* VSn<sub>2</sub>I<sub>6</sub> (C2/m, #12): r²SCAN+rVV10 total magnetic moment per atom 0.3 μ_B/atom
* CGeSi<sub>3</sub> (R3m, #160): PET-OMat-S (machine-learned potential) formation enthalpy 0.3 eV per atom